rev-vdW-DF2 gives inward diffusion of H at the Rh(100) surface (1.7 H atoms/nm², from its most stable site on the surface to that up to 2.15 Å deep) an overall barrier (without zero-point energy) of 1.19 eV, a zero-point correction to the barrier of 0.02 eV and a rate prefactor (300 °C) of 5.8e+12 s⁻¹.